{"compound": "trigonal MoReS4", "space_group": "P-3m1, trigonal", "method": "DFT (LDA)", "near-Fermi-level density of states (DOS, window half-width ≈ 0.4 eV) [states/eV per atom]": 0.448}
{"compound": "orthorhombic NbMo3S8", "space_group": "Imm2, orthorhombic", "system": "-2.4% [100] uniaxial strain, lateral dimensions fixed", "method": "GFN1-xTB (tight binding)", "near-Fermi-level density of states (DOS, window half-width ≈ 0.4 eV) [states/eV per atom]": 0.302, "E_strain [meV per atom]": 4.326, "uniaxial stress (tension positive) [GPa]": -3.704}
{"compound": "CuSn5O6", "space_group": "Cm", "method": "LAK", "near-Fermi-level density of states (DOS, window half-width ≈ 0.4 eV) [states/eV per atom]": 0.241}
{"compound": "Sn5CdO6", "space_group": "Pm", "method": "rSCAN", "near-Fermi-level density of states (DOS, window half-width ≈ 0.4 eV) [states/eV per atom]": 0.084}